| crystal | symmetry | case | method | result |
|---|---|---|---|---|
| Pb5C4Ge | R3m, no. 160 | - | rev-vdW-DF2 | volumetric mass density 9.252 g cm⁻³; average nearest-neighbor distance 2.237 angstrom; lattice parameter along the a axis 3.342 angstrom; unit-cell edge length c 64.38 angstrom; average distance from the Pb site to its first coordination shell 2.903 angstrom |
| GeSi7C8 | Pm | on the lattice of SnSi7C8 | HSE06@PBE | computed energy band gap 3.01 eV |